Computed values

NdCoSi3 [I4mm] by phonons alone in r2SCAN, at 300 K -> electron mean free path λ at 300 K (r2SCAN) 7.8 nm
cubic Zr₄BN₃ [Pm-3m] by phonons alone in r2SCAN, at 300 K -> electron mean free path λ at 300 K (r2SCAN) 6.2 nm